crystal; symmetry; case; functional; on-site IFC of Ni (softest axis) [eV/Å²]; intermediate principal value of the onsite force-constant tensor Φii of the nickel atom [eV/Å²]; Ni self-force constant along the stiffest principal axis [eV/Å²]
α-aluminum oxide; -; interstitial Ni atom (Ni_i), neutral charge state; r2SCAN; 7.1; 15.5; 30.7
alpha-Ga2O3; R-3c; interstitial Ni, charge +2, 2 unpaired electrons; r2SCAN; 17.3; 17.3; 24.1